Computed values

HSE06 hybrid DFT predicts that a Zn-on-Ga substitution complexed with a Cd-on-Ga substitution in wurtzite GaN (charge 0, spin 1, about C1 symmetry, nucleus: Cd with 4 N at 2.12 to 2.23 Å, part of the defect, 2.17 Å from the atom with the most spin) (remark: the isotropic part lacks core polarization) has a ¹¹¹Cd isotropic hyperfine coupling constant of 397 MHz and a b(¹¹¹Cd) [A∥ = a + 2b] of 20.1 MHz.